At the B2GP-PLYP-D3(BJ)//ωB97X-D3(BJ) level, the gas-phase dissociation ZrCpF2 → ZrCpF + F (remark: not checked against measurements) shows a bond dissociation energy at 0 K of 6.68 eV.

According to r2SCAN+rVV10//rev-vdW-DF2, the net reaction Co(CO)4(g) + SiH2Cl2(g) = CoSi(s) + 4CO(g) + 2HCl(g) (remark: this method missed its lab check, putting depositions too far uphill) has an electronic reaction energy of 2.92 eV, a reaction free energy with each gas at 1 bar (200 °C) of 0.28 eV, a reaction free energy with each gas at 1 bar (300 °C) of -0.22 eV and a reaction free energy with each gas at 1 bar (400 °C) of -0.72 eV.

According to DFT-r2SCAN, an In atom (bonded to 5 O; 3.97 Å from the defect) at an O vacancy (charge +2; the missing O was bonded to 2 Ga and 1 Zn; nearest metals Ga at 2.3 Å, Ga at 2.8 Å, Zn at 3.4 Å and In at 4.0 Å) in InGaZnO4 (amorphous, low density, 5.24 g/cm³) (remark: not checked against measurements; a learned potential made the glass; without the cell's charged background, about 0.2 eV higher per unit of positive charge; with the core hole its sign may differ) has an initial-state In 1s binding-energy shift (relative to its element's mean in the defect-free film) of -0.22 eV and an initial-state In 1s binding-energy shift (relative to the same atom without the defect) of 0.13 eV.

At the detailed balance with unit sticking on optB88-vdW//rev-vdW-DF2 level, atomic iodine adsorbed on TiN(100) exposing both N and Ti atoms (remark: the same calculation in rev-vdW-DF2 missed its lab check on binding energies) shows a log10 of the desorption rate constant in s⁻¹ (200 °C) of -18.2, a log10 of the desorption rate constant in s⁻¹ (300 °C) of -12.6 and a log10 of the desorption rate constant in s⁻¹ (400 °C) of -8.7.